Computed values

## Cu2MgTiO4 (#10)
r2SCAN results
elastic shear modulus: 57 GPa
Young modulus: 153 GPa

## Tl2Hg4AlCl9 (P1)
HSEsol results
optical permittivity ε_opt: 3.47
frequency of the lowest Γ-point optical mode: 10 1/cm
top of the phonon spectrum at Γ with the LO–TO correction applied: 528 1/cm

## Ta5N6 (#193)
r2SCAN results
photon-energy span of the hyperbolic band: 0.00 eV
C*_ab: 2
L* value: 74
colour coordinate a*: 2
CIELAB b*: 1
minimum principal-axis plasma energy ħω_p,min: 2.79 eV

## BeSiO3 (#9)
r2SCAN results
bulk modulus B_0: 97 GPa

## germanium oxide (210) surface (#87)
r2SCAN results
surface energy per unit area: 0.9 J/m2

## RbTcN2 (#64)
r2SCAN results
volume per atom: 19 Å³/atom

## K3(O2)I (P4/mmm)
HSE06 results
calculated E_g^dir: 3.35 eV

## PbMo4Re2Se8 (#2)
r²SCAN, on the structure from r²SCAN+rVV10, of the electrons alone, at long wavelengths results
index of refraction computed with r²SCAN: 3.939
r2SCAN birefringence: 0.159

## Sn3GeTe4 (#160)
r²SCAN+rVV10 results
volume per atom: 31 Å³/atom

## lanthanum orthotantalate (#29)
r2SCAN results
theoretical density: 7.79 g/cm3
cohesive energy (E_coh): 7.39 eV atom⁻¹

## AgBi8Cu7O8S8 (#6), spin-unpolarized
r²SCAN+rVV10 results
formation energy per atom: -0.8 eV atom⁻¹

## NiGaAlO4 (#74)
r²SCAN+U+rVV10 results
formation energy per atom: -2.4 eV atom⁻¹

## NaGeN (10-13) surface (#186)
r2SCAN results
remark: may be polar
surface energy per unit area: 0.9 J/m2

## triclinic nickel(II) metavanadate
r²SCAN+U results
formation energy per atom: -2.1 eV atom⁻¹

## K2NaAlH2F4 (I4/mmm), (001) surface
r²SCAN+rVV10 results
surface energy per unit area: 0.6 J/m2

## LiPd2Be15 (#156)
r2SCAN results
r2SCAN resistivity of a square wire of width 8 nm at 300 K, including any spin-orbit correction: 46.0 μΩ-cm
electron Drude lifetime τ_D at T = 300 K from r2SCAN, with spin–orbit correction if any: 16.7 fs
phonon-limited resistivity at 77 K from the Ziman formula (r2SCAN, including any spin-orbit correction): 1.09 μΩ-cm
ħω_p (r2SCAN, incl. any SOC correction): 3.26 eV
relative temperature coefficient of the electron-phonon resistivity, d(ln ρ)/dT, at 300 K: 0.511 % per K
r2SCAN electrical resistivity anisotropy ratio (max/min, including any SOC correction): 2.27

## In2Ga2SiTe4 (#81)
r²SCAN+rVV10 results
net magnetic moment μ: 0.0 μB per atom

## Na5Mn2GaF12 (#2)
r²SCAN+U results
theoretical density: 3.49 g/cm3
energy relative to competing phases: 34 meV per atom

## AlSe (P63/mmc)
r²SCAN+rVV10 results
formation energy per atom: -0.8 eV atom⁻¹

## ZnPt3O6 (#65)
r²SCAN+U results
theoretical density: 11.06 g/cm3

## CaSnSe2 (P4/mmm)
HSE06 results
theoretical density: 4.89 g/cm3
energy relative to competing phases: 20 meV per atom

## Mg2SnGeSb4 (211) surface (#82)
r2SCAN results
surface energy per unit area: 0.6 J/m2

## dipotassium tetraiodozincate (#4)
r²SCAN+rVV10 results
formation energy per atom: -1.3 eV atom⁻¹

## galena (lead sulphide)
a fit to the RPA's screening (on r²SCAN's bands) results
inverse screening length: 1.22 Å⁻¹

## vanadium digermanide (#139)
r2SCAN results
Fermi velocity (RMS average): 5.62 10⁵ m/s
a-axis plasma frequency: 5.09 eV
plasma frequency along the b axis: 5.09 eV
Drude plasma frequency for E ∥ c: 3.97 eV

## Sc6N5 (#12)
isotropic Eliashberg theory in r²SCAN results
superconducting T_c within the isotropic approximation to Eliashberg theory: 0.0 K

## rock salt barium monoxide
r2SCAN results
volume per atom: 21 Å³/atom

## Ga5Al7O16 (R3m)
r2SCAN results
bulk modulus B_0: 147 GPa

## K6Ta3Nb3O12(BO3)4 (#6)
HSE06 results
calculated energy band gap: 3.8 eV

## DyYNi3P3O (P4/nmm)
r2SCAN results
elastic shear modulus: 64 GPa
Young modulus: 166 GPa

## Zr2O3S (#54), temperature: 300
Boltzmann equation in PET-MAD, on a structure that the potential relaxed and DFT didn't results
relative coherence contribution to the lattice thermal conductivity at 300 K (BTE, machine-learned potential): 21.35 %
fraction of the scattering of heat-carrying phonons arising from four-phonon (4ph) processes at 300 K in a Boltzmann transport calculation with a machine learning interatomic potential (MLIP): 6.5 %
phonon MFP at 50% of cumulative κ_L at 300 K from the Boltzmann transport equation with an MLIP: 4.8 nm
BTE-calculated a-axis lattice thermal conductivity κ_L at T = 300 K using a machine learning potential (MLP): 5.02 W/mK
lattice thermal conductivity along the b axis at 300 K from the Boltzmann transport equation with a machine-learning potential: 1.96 W/mK
c-axis κ_lat at 300 K from Boltzmann transport with a machine-learned force field: 4.57 W/mK

## Li2PdCuH6 (#225)
PBEsol results
formation energy per atom: -0.2 eV atom⁻¹